Compound  Space group  Method  Result
Rb2CaMgH6  Fm-3m  hybrid DFT (HSE06)  calculated direct gap E_g^dir 4.49 eV
K2ThCl6  I4/mmm  r2SCAN+rVV10  net spin moment 0.00 μB/atom
V2W3Si3C  P63/mcm  DFT (PBE)  mean atomic volume 12.9 Å³/atom
CaB2O3F2  P31m  DFT (PBE)  volumetric mass density 3.14 g cm⁻³; crystal binding energy relative to isolated atoms 6.14 eV per atom